DFT results

BaSnO3 (perovskite) ((001) epitaxial film at a biaxial misfit strain of -1%, P4/mmm phase) was studied in G0W0@PBEsol on r2SCAN+rVV10 geometries (remark: not checked against measurements; functionals give different space groups), where its theoretical energy band gap equals 2.92 eV. Within PBEsol ΔSCF on r2SCAN+rVV10 geometries, an In atom (in C2H6In; bonded to 2 C, and to Ge of the surface) of reacted InMe3 (split into C2H6In (on Ge) and CH3 (on Ge)) on bare Ge(100) slab with p(2×2) dimer buckling (at a coverage of 0.78/nm²) (remark: not checked against measurements; other products may be lower) is found to have an In 3d5/2 core-level shift vs. In bonded to 3 C in gas-phase TMIn of -1.35 eV. Within ωB97X-D3(BJ), gaseous MoO2(SiH2F)F (remark: a species has a lower, rearranged form) is found to have a dipole moment of 1.37 D. Within r2SCAN + transition-state theory, interstitial H2 in a-InGaZnO with In:Ga:Zn = 1:3:2 (void-adjacent site average) (remark: a learned potential made the glass; not checked against measurements) is found to have a log10 rate constant (s⁻¹) for the lowest-barrier conversion of H2 into one metal-bound H and a hydroxyl, q = 0, T = 100 °C of 3.0, a log10 rate constant (s⁻¹) for the lowest-barrier conversion of H2 into one metal-bound H and a hydroxyl, q = 0, T = 250 °C of 5.5 and a log10 rate constant (s⁻¹) for the lowest-barrier conversion of H2 into one metal-bound H and a hydroxyl, q = 0, T = 400 °C of 7.0. Within r2SCAN on PBEsol geometries, randomly distributed Al_Sc substitutional defects in Al3Sc (Pm-3m, cubic) (2.9 defects per 100 lattice sites, i.e. 12% of the Sc sublattice) is found to have an electronic density of states at the Fermi energy, N(EF) of 0.35 states/(eV atom). wz-Al0.67Sc0.33N alloyed with P at an anion fraction of 8.33% (σ = 0, single SQS configuration, Al32Sc16P4N44) was studied in hybrid DFT (HSE06), where its basal-plane static dielectric constant at fixed strain equals 10.20 and its static relative permittivity εr along c at constant strain equals 13.64. Within LDA on r2SCAN+rVV10 geometries, a free-standing HfO2 slab (parent phase: polar orthorhombic Pca21, orientation: (001), cation layers: 6) (polar axis c, 1×2 cell, with 2 × (OH⁻ added on the positive face and H⁺ added on the negative face), doped with 1 Ce for Hf per 52 Å² cell, dopants in the middle layers) (remark: not checked against measurements; includes a lasting rearrangement of the host; sensitive to the arrangement of H; its sign can depend on which middle layer the dopants took) is found to have a doping-induced change in the vacuum level difference (positive polar surface minus negative polar surface) of 0.19 eV. Within DD-PBE0 on HSE06 geometries, P replacing Ge next to a Si vacancy in zinc blende Si0.5Ge0.5 (an ordered alloy, charge -2, spin 1/2, about Cs symmetry, nucleus: Si with 4 Ge at 2.40 to 2.42 Å, 6.32 Å from the atom with the most spin, mean of 2 alike) is found to have a spin density integrated over the atom's Voronoi cell of 0.018 electrons. Within ωB97M-V//ωB97X-D3(BJ), SiH2ClI⁺ → H⁺ + SiHClI in the gas phase (remark: not checked against measurements) is found to have a reaction energy for dissociation at 0 K of 7.60 eV. Within harmonic transition-state theory on rev-vdW-DF2, dissociation of adsorbed Si2Cl6 into SiCl2SiCl3* and Cl* on Si-terminated t-MoSi2(112) (tetragonal) (remark: this method missed its lab check on barriers; the saddle is mainly another motion than the bond's breaking) is found to have a log10(kf/s⁻¹) at 200 °C of 8.9, a log10(kf/s⁻¹) at 300 °C of 9.5, a log10(kf/s⁻¹) at 400 °C of 9.9, a common logarithm of the rate constant of the back reaction in s⁻¹ per site, at 300 °C and unit coverages of -4.1 and a log10 of the reactive sticking probability at 300 °C of -2.8. Within DFT-LDA, P21/c HfO2 with 3.12% of the cations replaced by Be, charge-balanced by O vacancies at 1.56% site concentration (σ = 0, single SQS configuration, Hf31BeO63) (remark: not checked against measurements) is found to have a shortest pseudocubic lattice parameter of 5.040 Å, an intermediate pseudocubic lattice parameter of 5.135 Å and a largest of the three pseudocubic cell lengths of 5.221 Å. Hf(OEt)4 adsorbed on Mo(110), with half a layer of O in threefold hollows (2×1) (coverage 0.55 × 10¹⁴ cm⁻², molecular state) was studied in vdW-DF2 (remark: not checked against measurements; counts from the monomer, though the vapour can be largely dimers), where its ΔE_ads (negative means binding) equals -2.35 eV. Within r2SCAN+rVV10, t-phase Hf0.5Zr0.5O2 (P42/nmc) with 6.25% Gd (cation-site basis) and 1.56% compensating O vacancies (O-site basis) (polar-phase (001) in-plane lattice, ε∥ = +2%, this phase in its lowest-energy epitaxial orientation, single quasirandom Hf15Zr15Gd2O63 supercell) (remark: the tetragonal cell is distorted, and is tetragonal only on average) is found to have an effective CN of O of 3.3 and a mean bond distance of O to its bonded neighbours of 2.132 Å. the Cu + SiH3Cl product channel of the gas-phase CuCl + SiH3 reaction was studied in PBE0-D3(BJ)//ωB97X-D3(BJ) (remark: the same calculation in ωB97M-V missed its lab check on transition metals' reaction enthalpies), where its enthalpy change from reactants to products at 298 K equals -94.3 kJ/mol. Within hybrid DFT (HSE06), H interstitial defect in a low-density amorphous InGaZnO4 network (5.24 g cm⁻³) (remark: a learned potential made the glass; not checked against measurements; the RPA puts such levels lower in energy; some of its traps are shallow in r2SCAN, and may ionise in a larger cell) is found to have a std. dev. over samples of the +1/-1 transition energy level, most stable site for each charge of 0.19 eV. Within r2SCAN+rVV10, the reaction O-H* + Ru(tmm)(CO)3 → O-Ru(CO)3(tmm·H)* (Ru(tmm)(CO)3 = tricarbonyl(trimethylenemethane)ruthenium) on amorphous TiO2 with 4.1 OH/nm² (1.46 nm² of surface per supercell) (remark: one patch of a glass that a learned potential made) is found to have a newly formed H-C bond length in the product of 1.09 Å and a newly formed Ru-O bond length in the product of 2.06 Å. Within r2SCAN+rVV10//rev-vdW-DF2, gaseous AlC9F6H16NO2 in the saturated vapor over solid Al2(C7H10F6NO2)2(Me)4 (C7H10F6NO2 has SMILES COCCNCC([O-])(C(F)(F)F)C(F)(F)F) (hypothetical molecular crystal built by substitution into the In analogue's structure, P21/c, 2 f.u. per primitive cell) (remark: the same calculation in rev-vdW-DF2 missed its lab check on differences between like compounds; melting and decomposition are ignored) is found to have a mole fraction in the saturated vapor at a total pressure of 1 Torr of 1. Na adsorbed on free-standing single-layer 2H-WSe2 was studied in hybrid DFT (HSE06) (remark: such sites, shapes and spins missed their lab check), where its elevation of the sodium atom above the sheet's outer plane of atoms with charge 0 equals 2.18 Å, its net atomic charge of Na from Bader analysis, charge state 0 equals 0.84 e, its overall spin moment when the charge is -1 equals 0.0 μ_B, its separation between the Na atom and its closest neighbour, Se, for q = -1 equals 2.81 Å, its elevation of the sodium atom above the sheet's outer plane of atoms with charge -1 equals 2.12 Å and its net atomic charge of Na from Bader analysis, charge state -1 equals 0.84 e. Within ωB97M-V//ωB97X-D3(BJ), the N2⁺ + Ru(CO)2 + 2e⁻ fragmentation channel of gas-phase Ru(CO)2(N2) under electron impact (remark: not checked against measurements; unsure, as CCSD(T) disagrees) is found to have a thermochemical threshold at 0 K of 16.73 eV. 1.5×10²¹ cm⁻³ Al-doped Si3Ge (P-4m2 host, Si-site dopant fraction 4.17%) (ordered alloy, periodic array of neutral dopants, site beside 2 Si and 2 Ge, at the undoped r2SCAN lattice, site symmetry mm2, no spin-orbit coupling) was studied in TASK on r2SCAN geometries (remark: the same calculation in HSE06 missed its lab check; another form is close in energy, and other methods may prefer it), where its optical (conductivity) effective mass of holes equals 0.351 m0 and its unscreened plasma frequency equals 2.43 eV. Within DFT (PBEsol), Rh self-diffusion along the coincidence interface of Rh(111) with bcc Ta(110) (6:5 lattice match, 19.5° rotation, strains of -0.4% and -2.4% in Ta) (remark: the same calculation in r2SCAN missed its lab check; an idealized interface; metastable, as the host can rebuild around the defect; the defect probably lies lower away from the interface) is found to have a self-interstitial formation energy E_f^SIA of Rh of 4.02 eV. Within r2SCAN+rVV10, the reaction AlMe2(OiPr) → AlMe(OiPr)* + Me* (dissociative adsorption) on clean (0001) surface of Ru (slab model with a 1.01 nm² lateral cell) is found to have a zero-point energy correction to the reaction energy from the separated reactants to the product of -0.05 eV. A surface Y atom (bonded to 6 O; 1.0 Å below the surface's top heavy atom; one of 4 alike) of clean bixbyite Y2O3(111) surface was studied in r2SCAN ΔSCF on r2SCAN+rVV10 geometries (remark: its lab check passed, but had no case like this; its calibration, in a metal, may not carry over; less sure for a transition metal in a compound), where its binding energy Eb of the yttrium 3d5/2 level with respect to the vacuum level on a scale anchored to one measured peak equals 160.40 eV. An O atom (bonded to 1 In and 2 Ga; to 2 In and 1 Ga without the defect; 1.84 Å from the defect) at an O vacancy holding one H (charge -1; as H on metal; the missing O was bonded to 1 In, 1 Ga and 1 Zn; nearest metals In at 2.0 Å, Zn at 2.1 Å, Ga at 2.6 Å, Ga at 3.2 Å and Zn at 3.5 Å) in amorphous In-Ga-Zn-O (In:Ga:Zn = 1:2:1) was studied in DFT (r2SCAN) (remark: not checked against measurements; a learned potential made the glass; metals trap two of the electrons, and in HSE06 such forms are almost never as stable as charge +1; includes a lasting rearrangement of the glass; without the cell's charged background, about 0.2 eV higher per unit of positive charge; with the core hole its sign may differ), where its initial-state O 1s binding energy relative to the average for oxygen in the defect-free film equals -0.12 eV and its change in the atom's initial-state O 1s binding energy on introducing the defect equals -0.03 eV.